Computed values

At the r²SCAN level, the (102) face of TcCoGa (space group I4mm) shows a γ_surf of 2.04 J/m2.

According to r²SCAN+rVV10, WB(001)/LiPd(10-10) has a W_sep of 3.48 J/m2, a closest atomic contact across the interface of 2.04 Å and a contact potential difference Φ(WB) − Φ(LiPd) of 0.103 eV.

At the r²SCAN+rVV10 level, C2/m TaSb2(001) on Fm-3m TaN(100) shows a W_sep of 2.38 J/m2, a closest atomic contact across the interface of 2.10 Å and a contact potential difference Φ(TaSb2) − Φ(TaN) of 0.591 eV.

According to r²SCAN, ZrTaC2 (space group R-3m) has a reaction exothermicity with solid nickel of 0.00 eV per Ni atom and a first-stage gravimetric Ni uptake capacity of 0.0 %.

According to r²SCAN+rVV10, the 2D heterostructure ZrSe2/PtSSe has a binding energy per unit area of 14.6 meV/Å^2, a vdW gap width of 3.43 Å and an interface dipole energy of 0.0846 eV.

At the r²SCAN+rVV10 level, LuPd(100)/Y2MoO6(110) shows a closest atomic contact across the interface of 2.08 Å and an interface dipole potential of -1.90 eV.

At the r²SCAN+rVV10 with HSE06 band edges level, monolayer α-In2Se3 (tetrahedral In down) on Ta(110) (remark: the sheet didn't stay whole; this method failed a lab check: a barrier's change between two contacts, against spectra) shows an E_c − E_F at the interface of 0.540 eV and an E_F − E_v at the interface of 0.997 eV.

At the r²SCAN level, FeNi4Zn3 (space group P4/mmm) shows a V/N of 11.5 Å³/atom.